{"compound": "Si7C", "space_group": "Amm2", "system": "+1.12% shear strain between [100] and [001]", "method": "r²SCAN", "remark": "without LO-TO splitting", "maximum zone-center phonon frequency (no LO-TO splitting) [cm⁻¹]": 628}